DFT results

* TaWSi4 (Cmmm), (010) surface, 4.0 Å film: r2SCAN specific surface energy 2.37 J/m^2
* HfSn3Se8 (P-3m1), freestanding sheet, 3 layers: PBE+D3(BJ) electron affinity χ 5.67 eV
* LiMnAs (P4/nmm): LDA (remark: not the ground state; doubtful: it includes the strain energy of another functional's geometry) E_form -0.27 eV atom⁻¹
* KFeSe2 (C2/c), neutral V_Fe, 32-atom cell: r2SCAN+rVV10 total magnetization of the cell 2 μ_B, maximum local spin moment 3.345 μ_B
* Si4CGe3 (R3m), neutral V_Si (site 2 of 4), 32-atom cell, from the pure elements: r2SCAN formation energy E_f 1.36 eV
* ThCu2H2 (P6/mmm), neutral Th vacancy, 30-atom cell: r2SCAN+SOC density of states N(E) averaged over approximately EF ± 0.4 eV 0.374 states/eV per atom
* TiVO4 (I-4m2), (100) surface, 3.7 Å film: CHGNet 0.3.0 (machine-learned potential) specific surface energy 0.36 J/m^2
* 3C-silicon carbide(110) slab, 4.6 Å film, hydrogen-capped: LDA surface energy referenced to the bulk and molecular H2 -0.233 J/m^2
* Cu2STe (P4mm), sheet, 1 layer: PBE+D3(BJ) (remark: doubtful) density of states N(E) averaged over approximately EF ± 0.2 eV 0.512 states/eV per atom
* ordered AlP0.4As0.6 (Imm2), neutral Al_As (site 2 of 2), 30-atom cell, from the pure elements: r2SCAN (remark: doubtful: it includes the strain energy of another functional's geometry) formation energy E_f 4.31 eV
* bismuth sulfide iodide(010) slab (Pnma), 8.3 Å film: PBE specific surface energy 0.19 J/m^2
* PtZnGa8, (010) film, about 12 Å thick (on the ordered crystal's own axes), with Al for the outermost Ga: PW91 density of states N(E) averaged over approximately EF ± 0.2 eV 0.392 states/eV per atom
* rock-salt lead(II) sulfide(001) slab, 15.0 Å film: PET-OMat-S (machine-learned potential) specific surface energy 0.20 J/m^2
* CoZnTe2 (P-4m2), neutral V_Te, under +3% of biaxial strain in the (001) plane, 32-atom cell: PBEsol mean outward relaxation of the nearest neighbours around the defect 0.346 Å, displacement d_max of the most displaced host atom 0.567 Å
* TiTaNb4N6 (P3m1): PET-MAD-S 1.6 (machine-learned potential) G_VRH 209.2 GPa, isotropic Young's modulus in the Voigt–Reuss–Hill (VRH) scheme 491.5 GPa, elastic stiffness constant C11 505.9 GPa, elastic stiffness constant C12 114.9 GPa, elastic stiffness constant C13 93.02 GPa, elastic stiffness constant C33 666.3 GPa
* MnP-type iridium monosilicide(001) slab, 6.3 Å film: r2SCAN (remark: doubtful: it includes the strain energy of another functional's geometry) specific surface energy 2.33 J/m^2
* antimony, (0001)-oriented film, about 7 Å thick, with Sn for the outermost Sb: PBEsol calculated band gap 0.00 eV
* Ca2PI(11-20) slab (R-3m), 12.9 Å film: PBE valence band maximum below the vacuum level 3.90 eV
* CsLiTeO4 (I-4), (100) surface, 12.1 Å film: PBE electron affinity χ 3.97 eV
* LaGeSn(100) slab (I-4m2), 6.5 Å film: PBE density of states N(E) averaged over approximately EF ± 0.2 eV 0.615 states/eV per atom
* iron (I4/mmm): r2SCAN density of states N(E) averaged over approximately EF ± 0.4 eV 1.124 states/eV per atom, maximum local spin moment 2.215 μ_B; vs experimental value: Fe (γ (fcc), Fm-3m): ordered moment 0.7 μB (for Fe, approximate, metastable γ-Fe at low temperature)
* In3Sr(0001) slab (P63/mmc), 10.0 Å film: PBE (remark: doubtful) density of states N(E) averaged over approximately EF ± 0.2 eV 0.535 states/eV per atom
* CuPt-ordered GaP0.5As0.5(11-20) slab, 8.0 Å film: r2SCAN (remark: doubtful: it includes the strain energy of another functional's geometry) specific surface energy 0.80 J/m^2
* NbWMo (Fmm2), (010) surface, 6.8 Å film: PET-OMat-S (machine-learned potential) specific surface energy 2.77 J/m^2